Formula; Space group; System; Functional; Remark; Result
Pb₃SeTe₂; Immm, no. 71; -; GW (G0W0@r2SCAN); -; calculated E_gap 1.00 eV
Mn2Al3Ga3; C222; -2.4% biaxial strain in the (001) plane; PBEsol; doubtful; elastic strain energy 13.12 meV per atom
TiFe6Ge4Si2; P6/mmm; +3% uniaxial strain along [1-100], other dimensions held; HSEsol; -; spin polarization P close to the Fermi level 3.92 %
CaTl₂Bi₂; P6₃/mmc, no. 194; -; r2SCAN-L; doubtful: it includes the strain energy of another functional's geometry; formation energy -0.20 eV/atom